First-principles data

compound & case & functional & remark & result \\
\hline
a Si dangling bond (backed by three N) near the interface of Si3N4 on the polar faces of Al0.25Ga0.75N & 5.1 Å into the amorphous Si3N4 from interface 2, the N face, (000-1), of Al0.25Ga0.75N against Si3N4, total charge 0, reaction: Si• + HF → Si-F + H & LC-ωPBE & one path at one site in one model; a higher saddle may be missing; more than one step, with one saddle converged; not checked against measurements & energy of the transition state relative to the neutral dangling bond alone and HF in the gas 0.36 eV \\
N3≡Si• dangling bond near the Si3N4/GaN polar-face interfaces & 5.1 Å into the amorphous Si3N4 from interface 2, the N face, (000-1), of GaN against Si3N4, total charge 0, reaction: Si• + HF → Si-F + H & HISS & one path at one site in one model; a higher saddle may be missing; more than one step, with one saddle converged; not checked against measurements & energy of the transition state relative to the neutral dangling bond alone and HF in the gas 0.23 eV \\
a Si dangling bond (backed by two Si and one O) near the interface of Al2O3 on Si(001) & 0.6 Å into the Si from interface 1, the upper (001) face of Si against Al2O3, total charge 0, reaction: Si• + HF → Si-F + H & HISS & one path at one site in one model; a route with other bond changes is lower; the released atom ends up bonded, not free; not checked against measurements & energy of the transition state relative to the neutral dangling bond alone and HF in the gas 1.28 eV \\
N3≡Ga• dangling bond near the SiO2/GaN polar-face interfaces & 0.7 Å into the GaN from interface 1, the Ga face, (0001), of GaN against SiO2, total charge 0, reaction: among the atoms of Ga• + HF, a step that breaks Ga-O, Ga-F, Ga-O and O-H and forms Ga-F and H-H & HSE06 & one path at one site in one model; a more direct path may be much lower; an end point may not be fully relaxed; may include a change elsewhere in the stack; more than one step, with one saddle converged; not checked against measurements & energy of the transition state relative to the neutral dangling bond alone and HF in the gas 0.36 eV \\
Si dangling bond backed by two Si and one Ge near the interface of the HfO2/SiO2 stack on Si0.75Ge0.25(001) strained to Si & 0.4 Å into the Si0.75Ge0.25 from interface 1, the upper (001) face of Si0.75Ge0.25 against SiO2, total charge 0, reaction: among the atoms of Si• + HF, a step that breaks Ge-Si, Hf-F and O-H and forms Si-F and Si-H & HISS & one path at one site in one model; a more direct path may be much lower; not checked against measurements & energy of the transition state relative to the neutral dangling bond alone and HF in the gas 1.34 eV \\
a Si dangling bond (backed by three O) near the interface of SiO2 on Si(001) (model 3) & 3.6 Å into the amorphous SiO2 from interface 2, total charge 0, reaction: Si• + HF → Si-F + H & HISS & one path at one site in one model; the released atom ends up bonded, not free; more than one step, with one saddle converged; not checked against measurements & energy of the transition state relative to the neutral dangling bond alone and HF in the gas 0.84 eV \\
C₃≡Si• centre near the nitrided SiO2/4H-SiC interfaces on the polar faces & 0.7 Å into the 4H-SiC from interface 1, the Si face, (0001), of 4H-SiC against nitrided SiO2, total charge 0, reaction: Si• + HF → Si-F + H & r²SCAN & one path at one site in one model; not checked against measurements & energy of the transition state relative to the neutral dangling bond alone and HF in the gas 0.91 eV; reaction energy from separated reactants to separated products -0.58 eV \\
a Ga dangling bond (backed by three N) near the interface of Al2SiO5 on GaN(0001) & 0.9 Å into the GaN from interface 1, the Ga face, (0001), of GaN against Al2SiO5, total charge 0, reaction: Ga• + HF → Ga-F + H & RPBE & one path at one site in one model; not checked against measurements & energy of the transition state relative to the neutral dangling bond alone and HF in the gas 2.01 eV; energy of the final state relative to the neutral dangling bond alone and HF in the gas 1.44 eV; reaction energy from separated reactants to separated products 1.10 eV \\